First-principles data

compound  system  theory  remark  work function with the adsorbate present [eV]
Ru(0001) (clean surface)  intact adsorbed SiH(NMe2)3, adsorbed at an areal density of 0.99/nm²  r²SCAN on r²SCAN+rVV10 geometries  at best metastable, as a reacted form is lower  3.11